According to r²SCAN+rVV10, La3SnN (space group Pm-3m) has an avg. Bader vol. (La) of 24.3 Å^3, an avg. Bader vol. (Sn) of 44.2 Å^3 and an avg. Bader vol. (N) of 14.6 Å^3.
According to r2SCAN meta-GGA, Pd2Pt2Sn (space group C2/m) has an unscreened plasma frequency of 5.50 eV, an rms Fermi velocity ⟨v_F²⟩^(1/2) of 5.80 ×10⁵ m/s, a resistivity–mean free path product (ρλ) of 10.4 ×10⁻¹⁶ Ω m², a minimum plasma frequency of 5.25 eV, a max. plasma freq. of 5.78 eV and a best-axis ρλ of 9.55 ×10⁻¹⁶ Ω m².